Simulation summary

Compound & Space group & System & Theory & Magnetization M [μB per atom] \\
\hline
TiRuNiAl & F-43m, #216 & on the lattice of TiFeNiAl & OFR2 & 0.0 \\